Calculated properties

According to band alignment (HSE06, as a correction to r2SCAN+rVV10), the stannite Ag2CdGeSe4(001) surface in I-42m, tetragonal has a limiting barrier from GaAs by HSE06 of -0.71 eV, a barrier for holes from GaAs by HSE06 at the most stable face of 0.13 eV and a barrier for electrons from GaAs by HSE06 at the most stable face of -0.71 eV. According to band alignment (HSE06, as a correction to r2SCAN+rVV10), the (110) surface of zinc-blende ZnS in F-43m has a limiting barrier from GaAs by HSE06 of 0.50 eV, a barrier for holes from GaAs by HSE06 at the most stable face of 1.47 eV and a barrier for electrons from GaAs by HSE06 at the most stable face of 0.50 eV. According to band alignment (HSE06, as a correction to r2SCAN+rVV10), the Rb2HgCl2F2(001) surface in I4/mmm, tetragonal has a limiting barrier from GaAs by HSE06 of 0.40 eV, a barrier for holes from GaAs by HSE06 at the most stable face of 1.74 eV and a barrier for electrons from GaAs by HSE06 at the most stable face of 0.40 eV. According to band alignment (HSE06, as a correction to r2SCAN+rVV10), the terbium oxyhydroxide(001) surface in P21/m, monoclinic (remark: 4f levels left out) has a limiting barrier from GaAs by HSE06 of 0.30 eV, a barrier for holes from GaAs by HSE06 at the most stable face of 0.30 eV and a barrier for electrons from GaAs by HSE06 at the most stable face of 3.82 eV.